Computed values

Compound  Symmetry  Case  Functional  Remark  Substitution energy [eV]
rhombohedral TiTa2VC3  #160  nitrogen-for-carbon substitution (next to 3 Ta and 3 V), 1 in 12  r2SCAN meta-GGA  -  -1.1
hexagonal Zr3TiWSi3  #188  hafnium-for-titanium substitution, 1 in 4  BLYP  doubtful: it includes the strain energy of another functional's geometry  0.3
cubic HfRuCoAl  #216  zinc-for-aluminum substitution, 1 in 8  rev-vdW-DF2  doubtful: it includes the strain energy of another functional's geometry  1.3
tetragonal InSb2O4Br  #123  iodine-for-bromine substitution, 1 in 4  DFT-LDA  doubtful: it includes the strain energy of another functional's geometry  0.6